Relaxed structures from a DFT study of Mn on B's site at the B core of the 30° Shockley partial in BP (F-43m)

They can include metastable forms and reference structures, such as a clean host or a free molecule. Learned potentials proposed many of the starting structures, and made any amorphous part.

The defect in the dipole's cell (B287MnP288, net moment 4 μB), relaxed in r2SCAN:
576
Lattice="17.1489 -15.7539 0.7958 16.2748 15.7539 -0.6512 0 0 12.8304" pbc="T T T"
P 9.993 7.537 -0.244
B 11.861 8.187 -0.15
Mn 17.391 8.23 -0.225
B 23.007 8.187 -0.201
P 13.735 4.859 -0.102
P 19.344 4.895 -0.098
B 15.571 5.494 -0.083
B 21.179 5.566 -0.133
P 15.36 7.419 -0.062
P 21.173 7.52 -0.148
P 11.888 10.164 -0.131
B 13.764 10.809 -0.067
B 19.368 10.863 -0.076
P 17.543 2.285 -0.018
B 13.792 2.91 -0.05
B 19.382 2.939 -0.046
P 17.5 10.398 0.012
P 13.814 12.778 -0.007
P 19.378 12.802 -0.029
B 15.686 13.443 0.022
P 10.33 -0.376 0.146
P 15.791 -0.336 0.084
B 12.119 0.3 0.074
B 17.62 0.321 0.063
B 10.366 -2.349 0.242
B 21.47 -2.284 0.211
P 23.417 -5.549 0.362
B 8.581 -5.028 0.377
P 8.581 -3.117 0.374
P 25.293 -2.861 0.408
P 6.723 -5.63 0.468
B 25.287 -4.865 0.451
B 4.929 -2.313 0.576
B 27.21 -2.253 0.731
P 4.968 -0.333 0.709
B 3.179 0.34 0.791
P 32.965 -0.326 0.93
B 31.149 0.341 0.973
P 3.363 2.316 0.96
B 5.264 2.955 1.033
P 27.368 -0.283 1.09
P 5.302 4.925 1.103
B 27.601 3.024 1.228
P 27.622 4.965 1.255
B 7.183 5.552 1.257
B 9.06 8.211 1.327
P 9.139 2.238 1.432
P 25.77 2.393 1.409
P 10.951 4.896 1.426
B 23.939 5.606 1.369
P 23.933 7.547 1.376
B 10.995 2.923 1.49
B 22.144 2.963 1.5
P 16.548 4.898 1.528
P 22.11 4.922 1.459
B 18.404 5.542 1.509
B 12.81 5.553 1.486
P 12.76 7.532 1.496
B 14.599 8.178 1.546
B 20.259 8.184 1.476
P 20.242 10.143 1.504
P 14.681 10.155 1.538
P 7.675 -0.541 1.601
B 20.407 0.327 1.639
P 14.756 2.279 1.579
P 20.32 2.289 1.559
B 16.602 2.937 1.576
P 18.448 7.493 1.595
B 16.525 10.882 1.603
P 16.574 12.821 1.643
B 18.45 13.443 1.605
B 16.823 -12.767 1.748
P 13.023 -0.347 1.712
P 18.575 -0.332 1.67
P 24.077 -0.277 1.666
B 9.383 0.29 1.716
B 14.854 0.318 1.681
P 14.967 -13.429 1.755
P 16.867 -10.804 1.806
B 18.727 -10.152 1.824
P 18.744 -8.185 1.848
B 15.036 -7.529 1.843
P 15.022 -5.57 1.832
B 16.866 -4.914 1.822
P 11.29 -2.982 1.848
P 16.823 -2.952 1.775
B 13.113 -2.309 1.788
B 18.666 -2.295 1.772
B 13.187 -10.138 1.853
P 13.193 -8.185 1.87
B 20.606 -7.535 1.889
P 20.6 -5.564 1.872
B 11.322 -4.94 1.886
B 22.461 -4.902 1.931
P 22.431 -2.93 1.863
B 24.283 -2.234 1.922
P 24.346 -8.21 2.031
B 9.505 -7.564 1.966
P 9.494 -5.623 1.973
B 7.655 -2.436 1.968
B 25.764 0.534 1.986
P 26.229 -5.55 2.099
B 5.809 -4.976 2.098
P 5.817 -3.029 2.13
B 28.112 -4.921 2.257
P 28.153 -2.948 2.324
B 6.032 0.304 2.283
B 30.054 -2.31 2.401
P 2.268 -0.328 2.381
B 0.448 0.341 2.426
P 30.245 -0.329 2.563
B 28.466 0.339 2.637
P 6.214 2.264 2.631
P 28.514 2.333 2.776
B 8.128 2.868 2.943
P 8.127 4.87 2.906
B 26.702 5.616 2.88
B 24.842 3.113 2.975
P 24.844 5.013 2.968
B 9.996 5.547 2.996
P 9.981 7.538 2.974
B 23.017 8.183 3.01
P 11.957 2.273 3.141
P 23.059 2.331 3.109
P 13.761 4.903 3.107
P 19.343 4.895 3.118
B 15.617 5.558 3.125
B 21.181 5.569 3.072
P 15.593 7.523 3.115
P 21.178 7.527 3.071
B 11.837 8.188 3.074
B 17.45 8.189 3.124
P 11.881 10.168 3.083
B 13.759 10.812 3.143
B 19.326 10.802 3.125
B 23.092 0.352 3.216
P 17.548 2.283 3.189
B 13.809 2.937 3.161
B 19.386 2.936 3.162
P 17.469 10.159 3.151
P 13.805 12.784 3.21
P 19.36 12.767 3.175
P 17.726 -13.43 3.342
P 15.807 -0.336 3.288
P 21.305 -0.321 3.278
B 12.066 0.311 3.304
B 17.639 0.321 3.267
B 15.671 13.468 3.25
B 14.073 -12.757 3.385
B 19.599 -12.771 3.367
P 14.102 -10.798 3.437
P 19.649 -10.807 3.43
B 15.951 -10.145 3.421
P 15.962 -8.184 3.442
B 17.813 -7.531 3.447
P 17.801 -5.567 3.435
B 14.092 -4.92 3.436
P 14.051 -2.96 3.393
P 19.612 -2.95 3.401
B 15.885 -2.298 3.368
B 21.459 -2.283 3.422
P 10.232 -0.375 3.376
B 21.522 -10.164 3.49
P 10.433 -8.201 3.545
P 21.541 -8.189 3.51
B 12.27 -7.536 3.486
P 12.256 -5.583 3.478
B 19.654 -4.914 3.455
B 10.355 -2.331 3.455
B 23.411 -7.539 3.602
P 23.419 -5.551 3.569
B 8.56 -4.962 3.592
P 8.545 -3.001 3.591
P 25.305 -2.874 3.609
P 6.726 -5.622 3.678
B 25.292 -4.871 3.656
B 4.942 -2.345 3.781
B 27.234 -2.265 3.922
P 5.078 -0.367 3.889
B 25.8 0.53 3.872
B 3.249 0.33 3.972
P 27.478 -0.297 4.189
P 32.938 -0.314 4.171
B 31.118 0.346 4.21
P 3.375 2.309 4.16
B 5.269 2.946 4.231
P 5.306 4.92 4.306
B 27.616 3.029 4.406
P 25.795 2.388 4.473
P 27.628 4.967 4.454
B 7.184 5.55 4.464
B 9.052 8.212 4.541
P 9.116 2.23 4.648
P 10.951 4.894 4.634
B 23.938 5.608 4.602
P 23.934 7.548 4.601
B 10.986 2.919 4.699
B 22.139 2.965 4.717
P 16.558 4.904 4.734
P 22.107 4.924 4.674
B 12.817 5.556 4.692
B 18.404 5.558 4.715
P 12.801 7.528 4.677
P 18.385 7.521 4.715
B 14.671 8.179 4.717
B 20.233 8.174 4.679
P 14.689 10.148 4.741
P 20.231 10.129 4.709
P 24.182 -0.272 4.761
P 14.764 2.285 4.784
P 20.317 2.289 4.775
B 16.607 2.941 4.78
B 16.552 10.807 4.764
P 16.593 12.776 4.817
B 18.454 13.43 4.804
P 13.043 -0.343 4.9
P 18.566 -0.333 4.894
B 14.866 0.321 4.874
B 20.391 0.325 4.869
P 14.959 -13.426 4.971
B 16.819 -12.766 4.963
P 16.865 -10.803 5.017
B 18.726 -10.15 5.034
P 15.022 -5.57 5.041
B 16.865 -4.914 5.03
P 11.295 -2.981 5.048
P 16.822 -2.953 4.985
B 13.117 -2.307 4.99
B 18.663 -2.296 4.982
B 9.274 0.279 4.985
B 13.191 -10.136 5.057
P 13.196 -8.184 5.077
P 18.743 -8.184 5.056
B 15.038 -7.529 5.05
B 20.606 -7.532 5.097
P 20.603 -5.561 5.079
B 11.326 -4.939 5.087
B 22.466 -4.899 5.135
P 22.442 -2.924 5.065
B 24.306 -2.228 5.113
P 24.342 -8.211 5.242
B 9.507 -7.565 5.163
P 9.498 -5.624 5.162
P 26.224 -5.549 5.311
B 5.798 -4.985 5.308
B 7.626 -2.43 5.263
P 5.8 -3.043 5.355
B 28.105 -4.915 5.472
P 28.141 -2.938 5.542
B 30.036 -2.305 5.617
P 2.294 -0.337 5.564
B 0.477 0.343 5.618
B 5.913 0.315 5.554
P 7.613 -0.537 5.666
P 30.156 -0.32 5.799
B 28.313 0.362 5.876
P 6.187 2.273 5.852
P 28.469 2.339 5.989
P 8.123 4.873 6.116
B 26.709 5.605 6.085
B 8.118 2.876 6.154
B 24.905 2.959 6.173
P 24.878 4.931 6.169
B 9.999 5.548 6.202
P 9.997 7.537 6.172
B 23.003 8.188 6.212
P 11.968 2.276 6.344
P 23.086 2.309 6.308
P 13.767 4.907 6.313
P 19.338 4.903 6.319
B 15.623 5.558 6.332
B 21.175 5.569 6.281
P 15.605 7.523 6.323
P 21.162 7.524 6.27
B 11.871 8.187 6.265
B 17.461 8.176 6.314
P 11.891 10.164 6.285
B 13.768 10.806 6.347
B 19.319 10.792 6.332
B 23.228 0.354 6.395
P 17.544 2.284 6.397
B 13.816 2.942 6.366
B 19.38 2.941 6.366
P 17.468 10.141 6.355
P 13.815 12.775 6.409
P 19.343 12.755 6.385
B 15.69 13.434 6.437
P 17.735 -13.43 6.547
P 15.791 -0.336 6.499
P 21.38 -0.329 6.462
B 12.126 0.313 6.489
B 17.621 0.321 6.478
B 14.051 -12.764 6.598
B 19.606 -12.773 6.57
P 14.094 -10.802 6.647
P 19.651 -10.808 6.635
B 15.947 -10.148 6.63
P 17.803 -5.567 6.642
B 14.089 -4.919 6.644
P 14.047 -2.959 6.601
P 19.618 -2.948 6.606
B 15.88 -2.298 6.576
B 21.471 -2.288 6.624
P 10.334 -0.368 6.561
B 21.523 -10.167 6.696
P 10.433 -8.2 6.75
P 15.96 -8.185 6.65
P 21.54 -8.19 6.717
B 12.271 -7.538 6.692
B 17.813 -7.531 6.655
P 12.252 -5.583 6.686
B 19.656 -4.913 6.662
B 10.369 -2.344 6.657
B 23.407 -7.539 6.81
P 23.415 -5.55 6.777
B 8.583 -5.027 6.792
P 8.582 -3.115 6.789
P 25.291 -2.861 6.824
P 6.724 -5.629 6.882
B 25.285 -4.865 6.867
B 4.907 -2.347 6.991
B 27.208 -2.253 7.147
P 4.957 -0.352 7.122
B 3.175 0.335 7.206
P 32.965 -0.332 7.348
B 31.15 0.339 7.389
P 3.362 2.313 7.375
B 5.262 2.953 7.449
P 27.367 -0.283 7.506
P 5.301 4.923 7.518
B 27.601 3.023 7.643
P 27.622 4.964 7.67
B 7.182 5.551 7.672
B 9.057 8.211 7.738
P 9.142 2.239 7.846
P 25.77 2.393 7.824
P 10.958 4.899 7.839
B 23.943 5.605 7.78
P 23.946 7.546 7.779
B 10.999 2.927 7.904
B 22.147 2.959 7.911
P 16.56 4.901 7.943
P 22.114 4.918 7.869
B 18.409 5.548 7.924
B 12.821 5.559 7.898
P 12.807 7.53 7.884
P 18.392 7.513 7.898
B 14.676 8.177 7.927
B 20.242 8.171 7.887
P 20.236 10.127 7.914
P 7.674 -0.542 8.014
B 20.411 0.317 8.046
P 14.762 2.283 7.994
P 20.326 2.273 7.962
B 16.606 2.938 7.989
P 14.69 10.146 7.954
B 16.554 10.798 7.975
P 16.592 12.768 8.028
B 18.449 13.427 8.016
P 13.025 -0.345 8.126
P 18.576 -0.336 8.083
P 24.077 -0.278 8.081
B 9.384 0.29 8.131
B 14.855 0.32 8.094
P 14.967 -13.431 8.171
B 16.823 -12.766 8.165
P 16.866 -10.804 8.223
B 18.727 -10.152 8.24
P 15.022 -5.571 8.247
B 16.866 -4.915 8.237
P 16.823 -2.953 8.19
B 13.114 -2.307 8.203
B 18.666 -2.297 8.186
B 13.187 -10.138 8.268
P 13.194 -8.185 8.286
P 18.743 -8.185 8.264
B 15.037 -7.529 8.258
B 20.604 -7.534 8.305
P 20.6 -5.564 8.287
B 11.324 -4.939 8.3
B 22.46 -4.903 8.346
P 11.291 -2.98 8.262
P 22.431 -2.931 8.278
B 24.282 -2.234 8.338
P 24.344 -8.211 8.444
B 9.513 -7.565 8.373
P 9.497 -5.623 8.387
B 7.651 -2.438 8.38
B 25.764 0.534 8.401
P 26.229 -5.551 8.514
B 5.804 -4.982 8.51
P 5.813 -3.037 8.544
B 28.113 -4.921 8.672
P 28.153 -2.948 8.738
B 6.027 0.296 8.695
B 30.055 -2.312 8.815
P 2.266 -0.339 8.793
B 0.45 0.338 8.838
P 30.244 -0.332 8.978
P 6.212 2.26 9.043
B 28.465 0.338 9.052
P 28.514 2.333 9.192
P 8.126 4.869 9.319
B 26.703 5.616 9.295
B 8.127 2.866 9.356
B 24.842 3.113 9.39
P 24.845 5.013 9.382
B 9.997 5.546 9.406
P 9.987 7.537 9.372
B 23.039 8.178 9.402
P 23.06 2.33 9.523
P 13.763 4.902 9.521
P 19.361 4.852 9.503
B 15.621 5.552 9.54
B 21.191 5.558 9.483
P 15.606 7.515 9.535
P 21.214 7.52 9.454
B 11.849 8.186 9.462
B 17.47 8.166 9.499
P 11.886 10.166 9.494
B 19.329 10.794 9.539
B 23.092 0.351 9.63
P 11.957 2.273 9.555
P 17.552 2.278 9.601
B 13.81 2.936 9.575
B 19.399 2.909 9.556
P 17.48 10.135 9.567
B 13.766 10.807 9.56
P 13.809 12.777 9.621
P 19.361 12.76 9.589
B 15.679 13.445 9.641
P 15.807 -0.338 9.702
P 21.306 -0.323 9.692
B 12.066 0.311 9.718
B 17.639 0.318 9.68
P 17.726 -13.433 9.757
B 14.074 -12.759 9.801
B 19.599 -12.772 9.781
P 19.648 -10.808 9.845
B 15.95 -10.145 9.836
P 14.051 -2.961 9.808
P 19.612 -2.951 9.816
B 15.884 -2.3 9.782
B 21.459 -2.284 9.837
P 10.232 -0.375 9.79
P 14.102 -10.799 9.852
B 21.521 -10.164 9.905
P 15.961 -8.184 9.858
P 21.541 -8.189 9.925
B 12.27 -7.536 9.901
B 17.813 -7.531 9.863
P 12.256 -5.583 9.893
P 17.801 -5.568 9.85
B 14.091 -4.92 9.851
B 19.653 -4.914 9.871
B 10.354 -2.331 9.868
P 10.433 -8.201 9.959
B 23.412 -7.538 10.016
P 23.419 -5.55 9.984
B 8.56 -4.962 10.004
P 8.544 -3.001 10.004
P 25.304 -2.874 10.024
P 6.727 -5.626 10.088
B 25.292 -4.871 10.071
B 4.942 -2.348 10.195
B 27.234 -2.265 10.336
P 5.078 -0.369 10.304
B 25.8 0.53 10.288
B 3.249 0.327 10.383
P 27.478 -0.297 10.604
P 32.942 -0.327 10.573
B 31.122 0.339 10.622
P 3.376 2.308 10.574
B 5.27 2.947 10.644
P 5.306 4.921 10.72
B 27.616 3.029 10.821
P 25.794 2.389 10.89
P 27.626 4.968 10.87
B 7.186 5.55 10.877
P 18.551 7.396 10.947
B 9.06 8.212 10.948
P 10.945 4.889 11.047
B 23.939 5.607 11.017
P 23.935 7.547 11.011
P 9.113 2.228 11.061
B 10.982 2.913 11.113
B 22.141 2.963 11.132
P 16.558 4.897 11.147
P 22.11 4.921 11.089
B 12.808 5.546 11.103
B 18.437 5.48 11.091
P 12.772 7.524 11.073
B 14.624 8.17 11.111
B 20.311 8.164 11.055
P 20.235 10.126 11.123
P 24.181 -0.271 11.177
P 14.76 2.278 11.199
P 20.318 2.285 11.187
B 16.605 2.936 11.193
P 14.687 10.142 11.164
B 16.549 10.818 11.171
P 16.591 12.785 11.223
B 18.459 13.433 11.217
P 13.041 -0.347 11.315
P 18.566 -0.333 11.31
B 14.864 0.317 11.288
B 20.391 0.324 11.284
P 14.961 -13.43 11.385
B 16.82 -12.767 11.377
P 16.865 -10.804 11.431
B 18.726 -10.15 11.449
B 16.865 -4.914 11.446
P 16.821 -2.953 11.4
B 13.116 -2.309 11.404
B 18.663 -2.296 11.398
B 9.273 0.277 11.4
B 13.19 -10.136 11.473
P 13.194 -8.184 11.493
P 18.744 -8.183 11.472
B 15.037 -7.528 11.466
B 20.606 -7.532 11.513
P 15.021 -5.57 11.456
P 20.603 -5.561 11.494
B 11.324 -4.941 11.502
P 11.293 -2.983 11.463
P 22.441 -2.922 11.482
B 24.306 -2.227 11.528
B 9.506 -7.566 11.577
P 9.496 -5.625 11.576
B 22.466 -4.897 11.551
P 24.347 -8.211 11.653
P 26.227 -5.548 11.724
B 5.8 -4.984 11.721
B 7.628 -2.429 11.676
P 5.804 -3.04 11.77
B 28.107 -4.916 11.884
P 28.143 -2.939 11.955
B 30.04 -2.306 12.03
P 2.296 -0.334 11.977
B 0.478 0.339 12.027
B 5.917 0.323 11.966
P 7.614 -0.537 12.08
P 30.158 -0.321 12.212
B 28.314 0.362 12.29
P 6.189 2.278 12.265
P 28.469 2.339 12.404
P 8.123 4.874 12.53
B 26.707 5.606 12.502
B 8.119 2.877 12.569
B 24.904 2.96 12.59
P 24.876 4.933 12.586
B 9.997 5.547 12.617
P 23.084 2.311 12.726
B 23.227 0.356 12.812
P 11.953 2.256 12.759
P 21.378 -0.323 12.881
P 17.735 -13.432 12.96
B 14.052 -12.765 13.012
B 19.607 -12.774 12.983
P 19.652 -10.808 13.049
B 15.946 -10.148 13.044
P 14.046 -2.959 13.017
P 19.618 -2.947 13.022
B 15.88 -2.299 12.991
P 14.094 -10.802 13.061
B 21.525 -10.167 13.11
P 15.96 -8.185 13.066
P 21.543 -8.19 13.131
B 12.267 -7.538 13.109
B 17.813 -7.531 13.071
P 12.25 -5.583 13.101
P 17.803 -5.567 13.058
B 14.087 -4.919 13.059
B 19.657 -4.912 13.078
P 10.428 -8.2 13.168
B 23.412 -7.538 13.223
